* BaCuS2 (P4/mmm): HSE06 elastic stiffness constant C33 85.02 GPa, elastic stiffness constant C44 28.03 GPa, VRH Poisson's ratio 0.295, longitudinal acoustic velocity (polycrystalline average) 4.455 km/s, shear sound speed (polycrystalline) 2.401 km/s, elastic Debye temperature θ_D 275.8 K
* LaBiO2Se (P2_1/m, No. 11): SevenNet-0 (machine-learned potential) ΔE_f -2.06 eV/atom
* KAlS2 (C2/c, No. 15): optPBE-vdW calculated largest gap near E_F 3.485 eV, calculated gap between the highest occupied and lowest unoccupied levels 3.485 eV
* LaScAgGa(110) (F-43m, No. 216), 5.1-Å-thick slab: HSE06 (remark: doubtful: it includes the strain energy of another functional's geometry) surface energy γ 0.90 J/m²
* CoPtNiSi3 (R3m, No. 160), neutral Pt-on-Ni antisite defect (Pt_{Ni}), 24-atom supercell, referenced to the pure elements: HSE06 (remark: doubtful: it includes the strain energy of another functional's geometry) E_f -0.27 eV
* Ir4RhAl5(110) (P4/mmm, No. 123), 8.5-Å-thick slab: r²SCAN D(E) averaged from about 0.2 eV below to about 0.2 eV above E_F 0.391 states/eV per atom
* RbNaHgF6 (P312, No. 149): PET-MAD-S 1.6 (machine-learned potential) ΔE_f -1.92 eV/atom
* CaMgW2O8 (I-4): GGA-PBEsol direction-averaged optical dielectric constant 4.173, directionally averaged long-wavelength refractive index 2.043, extraordinary minus ordinary refractive index 0.031
* FeNbO4 (C2/m, No. 12), O-site N (N_{O}) (site 2 of 4), 1/24 substitution: GGA-PBEsol (remark: not the ground state) ΔE_sub 3.71 eV
* δ-AuSn, Sn-site Pd (Pd_{Sn}), 25% Pd-doped: r²SCAN a-axis lattice constant 4.212 Å, average bond length at the dopant site (6 nearest neighbors) 2.785 Å, lattice volume change on a per-atom basis -5.034 %
* BaAgF5(100) (P-1, No. 2), 8.3-Å-thick slab: HISS ionization potential (IP) 8.95 eV
* HfV2WN2(110) (P4mm, No. 99), 6.5-Å-thick slab: MS1 vacuum work function 3.72 eV
* SnGe4Si (P3m1, No. 156), Ge-site Bi (Bi_{Ge}) (next to 1 Si and 3 Sn), 1/16 substitution: optB88-vdW (remark: doubtful) ΔE_sub 0.95 eV
* NiAuSnSb(11-20) (P3m1, No. 156), 6.2-Å-thick slab: LDA calculated electronic band gap 0.00 eV
* MgZrRhAl (F-43m, No. 216), Al-site Si (Si_{Al}), 1/8 substitution: HSE06 calculated largest gap near E_F 0.878 eV, calculated gap between the highest occupied and lowest unoccupied levels 0.000 eV
* Mg4La2PtPd(010) (Amm2, No. 38), 10.7-Å-thick slab: WC (remark: doubtful: it includes the strain energy of another functional's geometry) surface energy γ 1.18 J/m²